DFT results

PBE0-D3(BJ)//ωB97X-D3(BJ) run on gas-phase reaction e + NbO(NH2) → NH2⁺ + NbO + 2e (remark: not checked against measurements) finished: 0 K thermochemical limit for the reaction = 14.60 eV
ωB97M-V//ωB97X-D3(BJ) run on gas-phase dissociative ionization e⁻ + HfF4(OMe2) → HfF4⁺ + Me2O + 2 e⁻ (remark: not checked against measurements) finished: 0 K thermochemical limit for the reaction = 14.96 eV